Computed values

- Mg3IrAg2 [Cmmm], 193Ir Mössbauer spectrum: r2SCAN Ir isomer shift relative to Ir metal -0.03 mm/s
- monoclinic Mn4OF8 [Cc]: r²SCAN+U number of 3d electrons per manganese atom in filled states 5.0, mean energy of the filled manganese 3d states measured from the valence band edge -2.75 eV, number of 2p electrons per oxygen atom in filled states 5.0, mean energy of the filled oxygen 2p states measured from the valence band edge -3.06 eV, number of 2p electrons per fluorine atom in filled states 5.7, mean energy of the filled fluorine 2p states measured from the valence band edge -4.28 eV